At the r2SCAN meta-GGA level, ZrNBr (R-3m) shows a density of 5.27 g/cm³, an energy above competing phases of -183 meV/atom and a cohesive energy of 5.84 eV/atom. According to an optimally tuned hybrid (PBE-based), CuCdZnAlTe$_4$ (I-4, tetragonal) has a tuned share of exact exchange at short range of 34.3 % and a spread of the Wannier function that it's tuned on of 3.37 Å². According to r²SCAN, harmonic, Ti$_3$Mo$_2$Ge$_3$ (P6$_3$/mcm, hexagonal) has a lowest optical phonon at Γ (negative if imaginary) by r2SCAN of 82 cm⁻¹, a highest phonon at Γ without the LO shift by r2SCAN of 333 cm⁻¹, a lowest phonon among the waves that double the cell (negative if imaginary) by r2SCAN of 33 cm⁻¹, a most imaginary phonon (negative, or 0 if there is none) by r2SCAN of 0 cm⁻¹, a top of the phonon spectrum by r2SCAN of 334 cm⁻¹ and a mean phonon frequency by r2SCAN of 200 cm⁻¹. At the HSE06 with spin-orbit coupling level, YAl$_3$(BO$_3$)$_3$(OH)$_3$ (R3, rhombohedral) shows a calculated band gap of 7.57 eV. At the r2SCAN meta-GGA level, the PbCuScS$_3$ (010) surface (Cmcm, orthorhombic) shows an ionization energy of 4.06 eV. According to r2SCAN meta-GGA, AlSi$_3$C$_3$N (P3m1, trigonal) has a shear modulus of 176 GPa and a Young's modulus of 419 GPa. At the r²SCAN+U level, CaMnAlF$_7$ (P2/m, monoclinic) shows a volume of 14.5 Å³/atom. At the r2SCAN meta-GGA level, the (130) surface of Hf3CoRh2Bi3 (Imm2) (no spin) shows a surface energy of 1.56 J/m2. According to strained cells' levels (r²SCAN, without spin-orbit coupling), wurtz-stannite Ag$_2$CdGeS$_4$ (temperature: 900, bands: hse06, carriers: holes, doping: 19) has a holes' deformation potential of 2.6 eV. According to r2SCAN meta-GGA, Fe$_3$Co$_2$Ir$_3$ (P4/mmm, tetragonal) has a gain of a non-collinear order over the lowest collinear one of 0.0 meV per magnetic atom, a gain of a non-collinear order with the crystal held of 0.0 meV per magnetic atom, a gain of a non-coplanar order over the lowest flat or collinear one of 0.0 meV per magnetic atom, a gain of the lowest order found, collinear or not, over the try's own of 0.0 meV per magnetic atom, a net moment per magnetic atom with spins free to turn of 2.64 μB and a magnetisation with spins free to turn of 1.52 T. According to HSE06 hybrid DFT, PdSe5 (R-3) has a volume of 34.8 Å³/atom. At the r²SCAN+rVV10 level, MgAlAsSe (R3m, rhombohedral) (temperature: 300) shows a lattice thermal conductivity in its best direction at 300 K by the Boltzmann equation in r2SCAN of 30.67 W/(m K), a mean lattice thermal conductivity with one isotope of each element at 300 K by the Boltzmann equation in r2SCAN of 29.01 W/(m K), a share of the heat-carrying phonons' scattering that is by four-phonon collisions at 300 K by the Boltzmann equation in r2SCAN of 15.4 %, a free path beyond which half of the heat is carried at 300 K by the Boltzmann equation in r2SCAN of 98.4 nm, a lattice thermal conductivity along a at 300 K by the Boltzmann equation in r2SCAN of 30.67 W/(m K) and a lattice thermal conductivity along b at 300 K by the Boltzmann equation in r2SCAN of 30.67 W/(m K). At the r2SCAN meta-GGA level, half-Heusler MnCoSb shows a formation energy of -0.14 eV/atom. According to HSE06 hybrid DFT, HgTaO3 (P-4c2) has a calculated least direct gap of 4.48 eV. According to r2SCAN meta-GGA, AgGeSbSe$_3$ (P3$_1$, trigonal) has a volume of 25.6 Å³/atom. At the r²SCAN+rVV10 level, the KLaCd$_2$Te$_2$S$_2$ (0001) surface (P-3m1, trigonal) (remark: may be polar) shows a surface energy of 0.89 J/m2. At the Boltzmann equation in PET-MAD, on a structure that the potential relaxed and DFT didn't level, AgCuAuNbTe$_4$ (P3m1, trigonal) (temperature: 300) shows a share of the lattice thermal conductivity that is tunnelling between modes at 300 K by the Boltzmann equation in a learned potential of 4.27 %, a share of the heat-carrying phonons' scattering that is by four-phonon collisions at 300 K by the Boltzmann equation in a learned potential of 16.0 %, a free path beyond which half of the heat is carried at 300 K by the Boltzmann equation in a learned potential of 128.0 nm, a lattice thermal conductivity along a at 300 K by the Boltzmann equation in a learned potential of 1.63 W/(m K), a lattice thermal conductivity along b at 300 K by the Boltzmann equation in a learned potential of 1.63 W/(m K) and a lattice thermal conductivity along c at 300 K by the Boltzmann equation in a learned potential of 1.57 W/(m K). At the r2SCAN meta-GGA level, HfSnGeO$_6$ (Pna2$_1$, orthorhombic) shows a formation energy of -2.46 eV/atom. According to r2SCAN meta-GGA, ordered Ba$_2$In$_{0.125}$Ga$_{0.875}$NbO$_6$ (Fm-3m, cubic) has a bulk modulus of 167 GPa. At the r2SCAN meta-GGA level, Cd$_2$B$_9$N$_9$ (P2/m, monoclinic) shows a volume of 11.2 Å³/atom. At the fully quasi-harmonic phonons in HSE06 (with r²SCAN's k-mesh correction) level, TiNiB (Cmcm, orthorhombic) shows a mean linear thermal expansion at 300 K in the full quasi-harmonic approximation by HSE06 of 8.2 10⁻⁶/K. According to r²SCAN+rVV10, ZrNbMoO$_6$(AsO$_4$) (P4$_2$, tetragonal) has a density of 4.63 g/cm³, an energy above competing phases of 75 meV/atom and a cohesive energy of 6.01 eV/atom. At the r2SCAN meta-GGA level, BAsO3 (Pna21) shows a formation energy of -1.88 eV/atom. At the r2SCAN meta-GGA level, ZrSnO4 (Pca21) shows a lattice thermal conductivity in its best direction at 300 K by the Boltzmann equation in r2SCAN of 10.30 W/(m K).